With r²SCAN+U, we obtain for Na2Mn(CO3)2 (R-3) a formation energy of -1.91 eV/atom.

With r²SCAN+U, we obtain for CaLa2CoO6 (P21/c) an elastic constant (C44) of 67.4 GPa, an elastic constant (C55) of 57.0 GPa, an elastic constant (C66) of 79.1 GPa, an elastic constant (C15) of -4.6 GPa, an elastic constant (C25) of 10.4 GPa and an elastic constant (C35) of -17.2 GPa.

Calculations on face-centered cubic thallium with r²SCAN yield a computed band gap of 0.00 eV. As measured, Tl (P63/mmc) has a band gap of 0 eV (a metal, no gap).

With r²SCAN, we obtain for La2CoZnC (P4/mmm) a mean Bader basin volume (La) of 23.4 Å³, a mean Bader basin volume (Co) of 18.2 Å³, a mean Bader basin volume (Zn) of 27.2 Å³ and a mean Bader basin volume (C) of 13.8 Å³.

Calculations on BiCmCl6 (C2) with r²SCAN+rVV10 yield an electrons per atom (filled shells, Cl 3p) of 5.4 and a band centre from the valence band top (filled shells, Cl 3p) of -1.72 eV.

With r²SCAN+U, we obtain for Sr2EuFeO5 (Fmmm) a distance to the next valence band of its spin of 0.10 eV.

Calculations on Hf2Pd2InBi (I-42d) with r²SCAN yield a quadrupole coupling size (In) of 29.4 MHz, a highest NQR line (In) of 4.91 MHz, a field gradient Vzz (Bi) of 6.31 ×10²¹ V/m², a field gradient's asymmetry (Bi) of 0.00, a quadrupole coupling size (Bi) of 64.4 MHz and a highest NQR line (Bi) of 10.7 MHz.

With r²SCAN shifted to the HSE06 gap, we obtain for CaMg(TeO3)2 (C2/c) an onset of direct absorption at 1 per μm of 4.57 eV, a computed onset above band gap of 0.16 eV, an onset of direct absorption at 10 per μm of 4.71 eV, a direct absorption at 589 nm of 0.00 per μm and an efficiency of an ideal solar cell 0.5 μm thick by direct absorption of 0.0 %.

With r²SCAN, we obtain for Zr4GeC3 (P63/mmc) a field gradient Vzz (Ge) of -21.1 ×10²¹ V/m², a field gradient's asymmetry (Ge) of 0.00, a quadrupole coupling size (Ge) of 100 MHz and a highest NQR line (Ge) of 16.7 MHz.

Calculations on ZrAuAl (P-62m) with r²SCAN yield an interband ε2 (0.5 eV) of 39, an interband ε2 (0.75 eV) of 33, an interband ε2 (1 eV) of 32, an interband ε2 (1.25 eV) of 40, an interband ε2 (1.5 eV) of 26 and an interband ε2 (2 eV) of 23.

With r²SCAN+rVV10, we obtain for K3AgAu2Cl9 (P-3m1) a volume of 25.6 Å³/atom.

With r²SCAN, we obtain for La3Ni4Sn2 (C2/m) an elastic constant (C46) of -0.4 GPa.